Simulation summary

Sr2Ni4Si3 (I-4m2) by OFR2 -> magnetic moment 0.10 μB/atom
Hf$_{4}$CN (#65) by TM -> electronic density of states near the Fermi level (within about 0.2 eV) 0.441 states/eV per atom